Calculated properties

Q: What does r²SCAN give for Zr2V2CuAg3Ga8 [Fmm2] (remark: doubtful: the cells may be in different spin or electronic states, so their differences needn't come from the stated change)?
A: The electronic density of states near the Fermi level (within about 0.4 eV) is 0.551 states/eV per atom and the energy of mixing ΔE<sub>mix</sub> (reference states: ZrVCu<sub>2</sub>Ga<sub>4</sub> and ZrVAg<sub>2</sub>Ga<sub>4</sub>, both in space group P4mm) is 15.24 meV/atom.

Task: estimate the LDA result for a neutral strontium-on-calcium antisite (next to 4 Au, 8 Ca and 1 Sr) in SrCa<sub>2</sub>Au [P4mm, No. 99] (32 atoms per supercell).
Answer: electronic density of states near the Fermi level (within about 0.4 eV) 0.835 states/eV per atom

Q: What does r²SCAN give for a neutral niobium-site vacancy in ZrTi<sub>3</sub>NbN<sub>5</sub> [R3m, No. 160] (40 atoms per supercell)?
A: The electronic density of states near the Fermi level (within about 0.4 eV) is 0.377 states/eV per atom.

Task: estimate the LDA+SOC result for Mg<sub>5</sub>HfAu<sub>6</sub> [P-1, No. 2].
Answer: electronic density of states near the Fermi level (within about 0.4 eV) 0.371 states/eV per atom

Task: estimate the HSE06 result for a neutral yttrium-site vacancy (next to 3 Al, 1 Ga and 7 Y) in Y<sub>8</sub>GaAl<sub>2</sub> [P-1, No. 2] (33 atoms per supercell).
Answer: electronic density of states near the Fermi level (within about 0.4 eV) 0.769 states/eV per atom

Task: estimate the PBEsol result for Ti<sub>2</sub>CuAl [P3m1, No. 156].
Answer: electronic density of states near the Fermi level (within about 0.4 eV) 0.922 states/eV per atom

Q: What does r²SCAN give for CaMgAg<sub>6</sub> [Pmm2, No. 25]?
A: The electronic density of states near the Fermi level (within about 0.4 eV) is 0.307 states/eV per atom.

Task: estimate the PBEsol result for Cr<sub>3</sub>GaC<sub>2</sub> [P6<sub>3</sub>/mmc, No. 194].
Answer: electronic density of states near the Fermi level (within about 0.4 eV) 0.980 states/eV per atom, spin polarization P close to the Fermi level 7.57 % and largest single-site spin moment (m<sub>max</sub>) 0.671 Bohr magnetons

Q: What does r²SCAN give for MoWSi<sub>2</sub>Ge<sub>2</sub> [Cmmm, No. 65]?
A: The electronic density of states near the Fermi level (within about 0.4 eV) is 0.147 states/eV per atom and the energy of mixing ΔE<sub>mix</sub> (reference states: MoSiGe and WSiGe, both in space group Cmmm) is 0.840 meV/atom.

Task: estimate the r²SCAN result for a neutral tungsten-site vacancy (site 2 of 3) in W<sub>3</sub>Si<sub>5</sub>C<sub>8</sub> [Cm, No. 8] (32 atoms per supercell) (remark: doubtful: the average over energy may be far from the value at the Fermi level itself, and can even change the other way).
Answer: electronic density of states near the Fermi level (within about 0.4 eV) 0.159 states/eV per atom

Task: estimate the vdW-DF2 result for Hf substituting for Ca in Ca2CuO3 [Immm] (1 in 10).
Answer: electronic density of states near the Fermi level (within about 0.4 eV) 0.222 states/eV per atom

Task: estimate the r2SCAN+rVV10 result for a neutral antimony-on-nickel antisite in Ni<sub>3</sub>AuSb<sub>8</sub> [R-3, No. 148] (48 atoms per supercell).
Answer: electronic density of states near the Fermi level (within about 0.4 eV) 0.373 states/eV per atom

Q: What does BEEF-vdW give for YTiNbIr<sub>2</sub> [I-4m2, No. 119]?
A: The electronic density of states near the Fermi level (within about 0.4 eV) is 0.698 states/eV per atom.

Q: What does r2SCAN-L give for an aluminum-on-silicon substitution in Co<sub>3</sub>Si [P6<sub>3</sub>/mmc, No. 194] (1 out of 6)?
A: The electronic density of states near the Fermi level (within about 0.4 eV) is 1.191 states/eV per atom, the spin polarization P close to the Fermi level is -62.67 %, the total spin magnetic moment of the cell is 20.67 Bohr magnetons and the largest single-site spin moment (m<sub>max</sub>) is 1.222 Bohr magnetons.

Task: estimate the N12 result for Cr [Pm-3n].
Answer: electronic density of states near the Fermi level (within about 0.4 eV) 0.923 states/eV per atom

Q: What does rev-vdW-DF2 give for an iridium-on-niobium substitution in 2H-NbS<sub>2</sub> (1 out of 8) (remark: doubtful: the cells may differ in a second way, such as a distortion that only some of them made, so their differences needn't come from the stated change)?
A: The electronic density of states near the Fermi level (within about 0.4 eV) is 0.397 states/eV per atom.